A Zn atom (bonded to 4 O; 3.87 Å from the defect) at interstitial H (charge -1; as H on metal; nearest metals In at 1.7 Å, Zn at 2.7 Å, In at 2.7 Å, Zn at 3.9 Å and Ga at 3.9 Å) in low-density amorphous InGaZnO4 (5.53 g/cm³) was studied in r2SCAN (remark: such values missed their lab check; a learned potential made the glass; usually not the lowest form at this charge; includes a lasting rearrangement of the glass; the sign means little, as η is near 1), where its ⁶⁷Zn quadrupolar coupling constant C_Q equals -15.4 MHz and its quadrupolar asymmetry parameter ηQ equals 0.93.